Computed values

formula & case & theory & remark & result \\
\hline
elementary step CCCCO* + * → CCC* + CO* on Ru(10-11) & - & optB88-vdW//rev-vdW-DF2 & not checked against measurements & reaction energy with each species adsorbed separately -0.76 eV \\
Mo (110), bare & reaction Mo(CO)6 → Mo(CO)5* + CO* at a full inhibitor layer of isopropanol (bound by iPrOH → C3H7O* + ½ H2; 3.9 per nm²), less one molecule per cell,, slab cell with a surface area of 1.54 nm² & rev-vdW-DF2//r2SCAN+rVV10 & not checked against measurements; the inhibitors move aside, over an unknown barrier & reaction energy to the adsorbed products, relative to the separated reactants -4.37 eV \\